Simulation summary

[the study of a defect (r2SCAN, against HSE06's band edges)] SnNbO₄ (tin niobium oxide) [#8], interstitial selenium: defect formation energy (DFE) with E_F at the center of the band gap, under defect-favoring growth conditions = 2.51 eV, midgap interstitial formation energy E_form relative to the elemental phase = 2.11 eV
[the study of a defect (r2SCAN, against HSE06's band edges)] orthorhombic TiCaO₃, interstitial copper: defect formation energy (DFE) with E_F at the center of the band gap, under defect-favoring growth conditions = 2.39 eV, midgap interstitial formation energy E_form relative to the elemental phase = 2.39 eV
[the study of a defect (r2SCAN, against HSE06's band edges, with one trapped carrier's self-interaction removed)] Ba2Y2O5 [C2/m], Na on Y's site: defect formation energy (DFE) with E_F at the center of the band gap, under defect-favoring growth conditions = 0.00 eV
[the study of a defect (r2SCAN+rVV10, against HSE06's band edges, with one trapped carrier's self-interaction removed)] TiC₂O₆ [#14], interstitial hydrogen: defect formation energy (DFE) with E_F at the center of the band gap, under defect-favoring growth conditions = -0.56 eV